Calculated properties

* wurtzite aluminum nitride (P63mc), scandium-vacancy pair (Sc_Al–Va_N), q = -2, S = 1/2, approximately C1 symmetry: HSE06 net spin on all the Al atoms 0.44 electrons, net spin on all the N atoms 0.20 electrons, net spin on all the Sc atoms 0.36 electrons